DFT results

r2SCAN gives HfTi₃Zn₂ in P4mm a dNN(Ti–Zn) of 2.73 Å and a dNN(Hf–Zn) of 2.91 Å.

r2SCAN gives Sr2Au4Al3Sn in P-4m2 a volume-normalised absorption cross-section of a small spherical particle in water over 400–700 nm of 25 μm²/μm³ and a volume-normalised absorption cross-section of a small spherical particle in water over 700–1350 nm of 4.2 μm²/μm³.

r2SCAN predicts that Zn3MnCr8Se16 in R3m has a 4p orbital population per Se atom (occupied states) of 4.8 and a DOS-weighted average of E − E_VBM over occupied Se 4p states of -2.99 eV.

r2SCAN gives Ti₄AuIn in Cmmm an imaginary dielectric function ε2 (interband only) at 3 eV of 17 and an imaginary dielectric function ε2 (interband only) at 5 eV of 7.9.

r2SCAN predicts that ScNi₄Ga in F4̄3m has a density of electronic states at εF of 0.74 per eV per atom.

r2SCAN predicts that TaNb₂Si₂ in P4/mbm has a plasma energy of 4.08 eV, a root mean square (RMS) electron velocity on the Fermi surface of 4.09 ×10⁵ m/s, a figure of merit ρ0λ of 13.4 ×10⁻¹⁶ Ω m², a minimum plasma frequency of 3.26 eV, a maximum plasma frequency of 4.43 eV and a product of resistivity and electron mean free path along the most favourable axis of 12.1 ×10⁻¹⁶ Ω m².

r2SCAN+rVV10 predicts that RbKEu₂Bi₂ in P4mm has a magnitude of e²qQ/h at the K site of 0.436 MHz, a highest pure quadrupole resonance frequency of potassium of 0.218 MHz, a Vzz at the Eu nucleus of 3.36 ×10²¹ V/m², a ηQ(Eu) of 0.03, a magnitude of e²qQ/h at the Eu site of 73.4 MHz and a highest pure quadrupole resonance frequency of europium of 22.0 MHz.

r2SCAN+rVV10 predicts that Pb₄GeS₅ in I4 has a 3p orbital population per S atom (occupied states) of 4.6 and a DOS-weighted average of E − E_VBM over occupied S 3p states of -2.86 eV.

r2SCAN+U shifted to the HSE06 gap gives CrNbO4 in I41md an ordinary refractive index at 589 nm of 2.36 and a refractive index n in the crystallographic c direction at λ = 589 nm of 2.47.

r2SCAN+U+rVV10 predicts that Rb2FeSnBr6 in Immm has a mh* along b of 0.93 m₀, an effective mass of holes in the a direction of 0.94 m₀ and a mh* along c of 0.99 m₀.

r2SCAN+U predicts that Cs₂NaUOF₅ in I4mm has a magnetization M of 0.2 μB per atom.

r2SCAN+rVV10 shifted to the HSE06 gap predicts that CsTlHgCl4 in P21/m has a refractive index at 589 nm for light polarized along b of 1.89, a refractive index (589 nm, nearly ⊥ bc plane) of 1.92 and an index of refraction at 589 nm for light polarized 3° from the c-axis of 2.01.

r2SCAN+U gives KNiCl₃ (potassium trichloronickelate(II)) in P6₃/mmc an electron DOS mass mde of 13 m₀, an effective density of states at the conduction band edge at room temperature of 1.2e+21 cm^-3, a separation between the lowest conduction band and the next one of the same spin of 0.00 eV, a valence-band hole effective mass of 3.6 m₀, an effective hole mass for density of states calculations of 5.8 m₀ and a valence band effective density of states Nv at room temperature of 3.5e+20 cm^-3.

r2SCAN+U shifted to the HSE06 gap gives Rb₂KMoO₄ in C2 a n∞ of 1.79, an ε∞ of 3.21, a n at 589 nm of 1.86, a long-wavelength Δn of 0.069, an optical birefringence at 589 nm of 0.078 and a photon energy hν at the 1 per micron onset of direct absorption of 2.59 eV.

r2SCAN+U shifted to the HSE06 gap gives Ba₅Mn₃O₁₂F in P6₃/m a n∞ of 1.89, an ε∞ of 3.57, a n at 589 nm of 1.94, a long-wavelength Δn of 0.004, an optical birefringence at 589 nm of 0.007 and an Abbe value of 23.

r2SCAN predicts that La₂Ni₄InSb₃ in P4̄m2 has a Vzz at the La nucleus of -4.12 ×10²¹ V/m², a ηQ(La) of 0.87, a magnitude of e²qQ/h at the La site of 20.5 MHz, a highest pure quadrupole resonance frequency of lanthanum of 4.04 MHz, a Vzz at the In nucleus of -12.5 ×10²¹ V/m² and a ηQ(In) of 0.00.